Simulation summary

| crystal | symmetry | theory | result |
|---|---|---|---|
| ScTaPt$_{2}$Sn$_{2}$ | Pmn2$_{1}$, No. 31 | r²SCAN | convex hull distance ΔE$_{hull}$ 14 meV per atom; atomization energy per atom 5.89 eV/atom; density 11.37 g/cm3; formation energy with SOC -0.914 eV/atom |
| CsPaB2O6 | Pmn21 | r2SCAN with spin–orbit coupling | r2SCAN E$_{g}$ w/ SOC 3.26 eV |
| Y$_{6}$Rh$_{2}$Sn | Immm, No. 71 | r²SCAN | total magnetic moment per atom 0.00 μB per atom |
| ordered PtGe$_{0.5}$Si$_{0.5}$ | P2$_{1}$/m, No. 11 | r²SCAN | N_5d(E$_{F}$) of Pt in states/(eV·Pt atom) 0.19; N_4s(E$_{F}$) of Ge in states/(eV·Ge atom) 0.073; N_4p(E$_{F}$) of Ge in states/(eV·Ge atom) 0.18; N_3p(E$_{F}$) of Si in states/(eV·Si atom) 0.16 |
| Sr$_{3}$Zn$_{2}$Al$_{7}$ | R-3m, No. 166 | r²SCAN | lightness (L*) 84; CIE a* -1; CIELAB b* 2; chroma in the CIE L*a*b* colour space 3 |
| YHfPt$_{2}$ | P2$_{1}$/m, No. 11 | r²SCAN | average volume of yttrium atoms by Bader partitioning 15.0 Å3; average volume of hafnium atoms by Bader partitioning 13.3 Å3; average volume of platinum atoms by Bader partitioning 26.5 Å3 |
| NdPdGe$_{2}$ | Cmcm, No. 63 | r²SCAN | principal component of the electric field gradient at the palladium site -1.52 ×10²¹ V/m²; EFG asymmetry (Pd) 0.39; size of the Pd NMR quadrupolar coupling C$_{Q}$ 24.2 MHz; highest NQR transition frequency for Pd 7.06 MHz |
| Ta5Rh | Cmmm | r²SCAN | cell volume per atom 17.2 Å^3/atom |